Calculated properties

HSE06 on r²SCAN geometries predicts that an O atom (bonded to 3 In and 1 Zn; 3.63 Å from the defect) at an O vacancy (charge +2; the missing O was bonded to 1 Ga and 3 Zn; nearest metals Zn at 2.1 Å, Zn at 2.6 Å, Zn at 2.7 Å, Ga at 2.9 Å and In at 3.5 Å) in amorphous InGaZnO4 (a-InGaZnO4) (remark: such values missed their lab check; a learned potential made the glass) has a quadrupole coupling C_Q of ¹⁷O of -3.45 MHz. r²SCAN+rVV10 gives one N2 molecule in amorphous SiO2 (at one cell's bottleneck, in a ring of 9 Si and 9 O atoms, centred 2.58 Å from the nearest atom of the undisturbed glass, closest contact N to O 2.75 Å) (remark: not checked against measurements; a learned potential made the glass) a barrier to permeation (highest point of the easiest path through the glass, relative to the free gas) of 0.03 eV, a barrier to diffusion (highest point of the easiest path through the glass, relative to the lowest site) of 0.28 eV and a zero-point correction to the barrier to permeation of 0.03 eV.